First-principles data

formula; case; functional; remark; result
gas-phase reaction SbH2(NEtMe) → SbH2(NHMe) + C2H4; -; transition-state theory on CCSD(T)//PBE0-D3(BJ); not checked against measurements; "common logarithm of the unimolecular rate coefficient in the high-pressure limit (s⁻¹), 200 °C -15.7; common logarithm of the unimolecular rate coefficient in the high-pressure limit (s⁻¹), 300 °C -10.6; common logarithm of the unimolecular rate coefficient in the high-pressure limit (s⁻¹), 400 °C -7.1"
gas-phase dissociative electron attachment e⁻ + TiCl3(NHtBu) → TiCl3⁻ + NHtBu; -; r2SCAN-D4//ωB97X-D3(BJ); not checked against measurements; thermodynamic threshold (T = 0 K) 1.59 eV
Ne + Sc system (two neutral atoms in free space); in the lowest electronic state located; scalar-relativistic r2SCAN; -; "highest occupied molecular orbital energy at a separation of 0.9 Å -3.67 eV; highest occupied molecular orbital energy at a separation of 1 Å -3.60 eV; highest occupied molecular orbital energy at a separation of 1.1 Å -3.36 eV; highest occupied molecular orbital energy at a separation of 1.2 Å -3.17 eV; highest occupied molecular orbital energy at a separation of 1.3 Å -3.14 eV; highest occupied molecular orbital energy at a separation of 1.4 Å -3.18 eV"
aqueous cleavage of the Si-Si bond of SiH(OH)-SiH2 in the ring SiH(OH)(SiH2)3 (a cluster model of amorphous silicon) by HF; explicit solvation by 3 further H2O, 1 mol dm⁻³ etchant, by an associative mechanism; DLPNO-CCSD(T)/CBS//B3LYP-D4 plus ωB97M-V/SMD solvation; "this method missed its lab check; the change with temperature is unreliable"; log₁₀(k_TST/s⁻¹) per bond (80 °C, [etchant] = 1 M) 1.9
aqueous conversion of [Hg(C2H7NO)(H2O)3]²⁺ (roughly trigonal bipyramidal, singlet, ligand bound by 1 alcohol OH and 1 amine N, protonated at coordinated alcohol O) to [Hg(C2H7NO)(H2O)2]²⁺ (seesaw, singlet, ligand bound by 1 alcohol OH and 1 amine N, protonated at coordinated alcohol O); "balanced by liquid water; ligand, in any protonation state: ethanolamine"; LC-ωPBE-D3(BJ)/SMD//B3LYP-D4 with no outer waters; not checked against measurements; ΔG° at 25 °C -4.5 kJ mol⁻¹
Ge on Zn's site near the interface of amorphous Al2O3 on amorphous InGaZn4O7; 2.3 Å into the amorphous InGaZn4O7 from interface 1; r²SCAN; "one site in one model; shallow levels aren't counted"; lowest-formation-energy charge state across the whole amorphous InGaZn4O7 band gap 2 e
2 QL α-In2Se3 film (octahedral sides in, tetrahedral sides out) sheared from AbBcA BaCcB to AbBcA CbAaC stacking order; under -4% biaxial strain, stacking listed bottom to top, anions in uppercase; r2SCAN+rVV10; not checked against measurements; "magnitude of the electrostatic potential step across a lone α-In2Se3 layer on this lattice 1.411 V; monolayer 2D elastic constant C11 96.7 N/m; monolayer 2D elastic constant C12 43.3 N/m"
the reaction 1/2 [RuF5]2(g) + 5/2 N2H4(g) → Ru(s) + 5/2 NHNH(g) + 5 HF(g); -; r2SCAN+rVV10//rev-vdW-DF2; this method missed its lab check, putting depositions too far uphill; "electronic energy change of the reaction, ΔE 0.86 eV; ΔrG at 200 °C, pi = 1 bar for every gas -2.61 eV; ΔrG at 300 °C, pi = 1 bar for every gas -3.25 eV; ΔrG at 400 °C, pi = 1 bar for every gas -3.88 eV"